Simulation summary

compound & space group & system & theory & surface energy [J/m²] \\
\hline
TaMo (010) surface & Cmmm & 14.0 Å film & PBE & 2.53 \\